adsorbate-free buckled-dimer Si(100)-p(2×2) surface, one impact of a neutral 25 eV Xe atom, normal incidence, aimed 0.1 Å from the topmost Si atom, impact parameters 0.10 Å to top-layer Si and 1.82 Å to Si lying 1.4 Å below the top, slab temperature 0 K | r2SCAN molecular dynamics (remark: not checked against measurements; the slab is thin for this impact; one trajectory, not a mean) | outgoing kinetic energy of the scattered xenon projectile: 3.41 eV | percentage of initial kinetic energy retained by the reflected xenon: 13.7 % | polar emission angle of reflected xenon, measured from the target normal: 4 deg | lab-frame scattering angle of reflected Xe w.r.t. its incident direction: 176 deg
bare Pt(111), one impact of a neutral 4 eV Xe atom, incident at 45° from the normal, on a line that passes 0.89 Å from Pt at the top and 1.11 Å from Pt at the top, slab at 0 K | r2SCAN molecular dynamics (remark: one trajectory, not a mean) | outgoing kinetic energy of the scattered xenon projectile: 2.20 eV | percentage of initial kinetic energy retained by the reflected xenon: 55.0 % | polar emission angle of reflected xenon, measured from the target normal: 46 deg | lab-frame scattering angle of reflected Xe w.r.t. its incident direction: 89 deg